Computed values

| Compound | Space group | Case | Theory | Result |
|---|---|---|---|---|
| PrRuGe | P4/nmm | (100) surface, 4.2 Å film | PBEsol+DMFT | largest lasting moment of a d shell in the paramagnet 0.164 μB; largest instantaneous moment of a d shell 1.482 μB; mass enhancement of the quasiparticles 1.102 |
| MnIrCoGe | #216 | - | PBEsol+DMFT | largest lasting moment of a d shell in the paramagnet 3.553 μB; largest instantaneous moment of a d shell 3.711 μB |